ordered CdS₀.₆Te₀.₄ (I-4m2) was studied in r2SCAN meta-GGA (remark: doubtful: it includes the strain energy of another functional's geometry), where its heat of formation equals -0.67 eV/atom.
H₂NbSc (Pmmm) (+2.4% biaxial strain in the (100) plane) was studied in r2SCAN meta-GGA, where its N(E) within ~0.2 eV of E_F equals 0.382 states/eV per atom.
Within PET-OMat-S (machine-learned potential), CrN₂Zr (P-3m1) (remark: not the ground state) is found to have a minimum optical phonon frequency ω_min at the Γ point (imaginary modes negative) of 151.9 cm⁻¹.
CGe₃Si₃Sn (Pm) was studied in GFN1-xTB (tight binding), where its N(E) within ~0.2 eV of E_F equals 0.263 states/eV per atom.